Computed values

Calculations on a Cu_{Pd} center in Fr2PdF4 in P4/mmm, #123 (1 of 4 replaced) with BEEF-vdW yield a total magnetic moment per cell of 0.999 Bohr magnetons and a largest atomic spin magnetic moment of 0.649 Bohr magnetons.
With HSE12, we obtain for Hf substituting for Nb (site 2 of 2) in MnNb2S4Se2 in P3m1 (1 in 8) (remark: not the ground state) a total magnetic moment per cell of 18.82 Bohr magnetons and a largest atomic spin magnetic moment of 3.947 Bohr magnetons.
Calculations on Sc substituting for Ti in MgZrTiO5 in Cmc21 (1 in 6) with r²SCAN yield a total magnetic moment per cell of 1 Bohr magnetons and a largest atomic spin magnetic moment of 0.437 Bohr magnetons.
With GGA-PBEsol, we obtain for a N_{O} center (site 6 of 8) in MgCd2ZnO4 in Cm, #8 (with 12.5% nitrogen) a total magnetic moment per cell of 1 Bohr magnetons and a largest atomic spin magnetic moment of 0.585 Bohr magnetons.
With r2SCAN+rVV10, we obtain for a neutral Na_{Cr} center in kosmochlor (NaCrSi2O6) (40-atom supercell) a total magnetic moment per cell of 7 Bohr magnetons and a largest atomic spin magnetic moment of 2.249 Bohr magnetons.
With BEEF-vdW, we obtain for a Mn_{Cr} center in chromium oxytrifluoride in P41, #76 (1 of 8 replaced) a total magnetic moment per cell of 9 Bohr magnetons and a largest atomic spin magnetic moment of 1.946 Bohr magnetons.
Calculations on Sn substituting for B in CuBS2 in I-42d (1 in 8) with GGA-PBEsol (remark: doubtful) yield a total magnetic moment per cell of 0.094 Bohr magnetons and a largest atomic spin magnetic moment of 0.018 Bohr magnetons.
With GGA-PBEsol, we obtain for a Co_{Ge} center in thortveitite-type indium digermanate in C2/m, #12 (1 of 8 replaced) a total magnetic moment per cell of 5 Bohr magnetons and a largest atomic spin magnetic moment of 2.913 Bohr magnetons.
Calculations on a Re_{Mn} center in Mn3Co8Si5 in Pm-3m, #221 (1 of 6 replaced) with GGA-PBEsol yield a total magnetic moment per cell of 33.85 Bohr magnetons and a largest atomic spin magnetic moment of 3.133 Bohr magnetons.
Calculations on a Cr_{Mn} center in Nb3MnS6 in P6322, #182 (1 of 4 replaced) with HSE yield a total magnetic moment per cell of 16.84 Bohr magnetons and a largest atomic spin magnetic moment of 4.412 Bohr magnetons.
Calculations on a Ba_{Cs} center in CsAlTe3 in P21/c, #14 (1 of 8 replaced) with EV93 yield a total magnetic moment per cell of 1.007 Bohr magnetons and a largest atomic spin magnetic moment of 0.270 Bohr magnetons.
With DFT-LDA, we obtain for a Hg_{Al} center (site 1 of 2) in Sc5Al3N8 in P2/m, #10 (1 of 6 replaced) (remark: doubtful: the moment doesn't fit the electron count, so bands are partly filled on this k-mesh) a total magnetic moment per cell of 0.663 Bohr magnetons and a largest atomic spin magnetic moment of 0.099 Bohr magnetons.
Calculations on a neutral V_{Mg} center (site 2 of 2) in Mg4SnSiO8 in P3m1, #156 (42-atom supercell) with SCAN yield a total magnetic moment per cell of 2 Bohr magnetons and a largest atomic spin magnetic moment of 0.467 Bohr magnetons.
Calculations on a Na_{Al} center in calcium titanate-type magnesium aluminium oxide (with 12.5% sodium) with r²SCAN yield a total magnetic moment per cell of 2 Bohr magnetons and a largest atomic spin magnetic moment of 0.557 Bohr magnetons.
With r²SCAN, we obtain for a Lu_{Sr} center in rock-salt strontium monoxide (1 of 16 replaced) (remark: doubtful: the moment doesn't fit the electron count, so bands are partly filled on this k-mesh) a total magnetic moment per cell of 0.776 Bohr magnetons and a largest atomic spin magnetic moment of 0.029 Bohr magnetons.
With r²SCAN, we obtain for a neutral V_{F} center in Mn2SnF6 in P-31m, #162 (27-atom supercell) a total magnetic moment per cell of 29 Bohr magnetons and a largest atomic spin magnetic moment of 4.394 Bohr magnetons.
Calculations on a Sb_{Ru} center in RuAl2 in I4/mmm, #139 (1 of 9 replaced) with GGA-PBEsol (remark: doubtful: the moment doesn't fit the electron count, so bands are partly filled on this k-mesh) yield a total magnetic moment per cell of 0.628 Bohr magnetons and a largest atomic spin magnetic moment of 0.134 Bohr magnetons.
Calculations on a neutral H vacancy in NaHF2 in Pnnm (32-atom cell) with GGA-PBEsol yield a total magnetic moment per cell of 1 Bohr magnetons and a largest atomic spin magnetic moment of 0.463 Bohr magnetons.
With GGA-PBEsol, we obtain for a Pb_{V} center in gadolinium orthovanadate in I41/amd, #141 (1 of 6 replaced) a total magnetic moment per cell of 41 Bohr magnetons and a largest atomic spin magnetic moment of 6.881 Bohr magnetons.
Calculations on a neutral Ba vacancy in Ba2LuBiO6 in C2/m (30-atom cell) with DFT-LDA yield a total magnetic moment per cell of 1.999 Bohr magnetons and a largest atomic spin magnetic moment of 0.149 Bohr magnetons.
With SCAN+rVV10, we obtain for a neutral V_{Ga} center in BaGa2B2O7 in Cmcm, #63 (24-atom supercell) a total magnetic moment per cell of 3 Bohr magnetons and a largest atomic spin magnetic moment of 0.655 Bohr magnetons.
Calculations on a neutral V_{Bi} center (site 2 of 2) in CsRbMg2Bi2 in P4mm, #99 (48-atom supercell) with MS0 (remark: doubtful) yield a total magnetic moment per cell of 0.478 Bohr magnetons and a largest atomic spin magnetic moment of 0.009 Bohr magnetons.
Calculations on a neutral V_{B} center (site 1 of 2) in NdAl3B4O12 in R32, #155 (40-atom supercell) with TASK (remark: doubtful) yield a total magnetic moment per cell of 8.344 Bohr magnetons and a largest atomic spin magnetic moment of 2.770 Bohr magnetons.
Calculations on a Se_{I} center (1-fold site) in RbC2N2I3 in Pmmn, #59 (1 of 12 replaced) with DFT-LDA yield a total magnetic moment per cell of 1.001 Bohr magnetons and a largest atomic spin magnetic moment of 0.298 Bohr magnetons.
Calculations on a neutral H_{i} center in cubic cupric chromite (28-atom supercell) with HSE (remark: doubtful) yield a total magnetic moment per cell of 21 Bohr magnetons and a largest atomic spin magnetic moment of 2.871 Bohr magnetons.
With GGA-PBEsol, we obtain for a Zn_{Fe} center in HfTaFe4 in F-43m, #216 (1 of 16 replaced) (remark: doubtful) a total magnetic moment per cell of 20.14 Bohr magnetons.
With TASK, we obtain for an In_{Pb} center (site 3 of 7) in Pb7SSe4Te2 in Fmm2, #42 (1 of 14 replaced) (remark: doubtful) a total magnetic moment per cell of 0.500 Bohr magnetons and a largest atomic spin magnetic moment of 0.111 Bohr magnetons.
Calculations on a Ni_{Au} center in Mg2Pd9Au in P4/mmm, #123 (1 of 4 replaced) with GGA-PBEsol (remark: doubtful) yield a total magnetic moment per cell of 0.582 Bohr magnetons.
With r²SCAN, we obtain for a neutral V_{Zn} center in CdZnO2 in I-42d, #122 (32-atom supercell) a total magnetic moment per cell of 1.922 Bohr magnetons and a largest atomic spin magnetic moment of 0.341 Bohr magnetons.
Calculations on Si substituting for Te (3-fold site) in GeBi2Te4 in R-3m (6.25% Si) with optB86b-vdW yield a total magnetic moment per cell of 0.010 Bohr magnetons and a largest atomic spin magnetic moment of 0.001 Bohr magnetons.
With GGA-PBEsol, we obtain for a neutral V_{Cu} center (site 1 of 2) in K2Cu3Se4O12 in P-1, #2 (42-atom supercell) a total magnetic moment per cell of 3 Bohr magnetons and a largest atomic spin magnetic moment of 0.578 Bohr magnetons.
With BLYP, we obtain for a Mo_{Al} center in chalcopyrite silver thioaluminate (1 of 10 replaced) a total magnetic moment per cell of 0.999 Bohr magnetons and a largest atomic spin magnetic moment of 0.691 Bohr magnetons.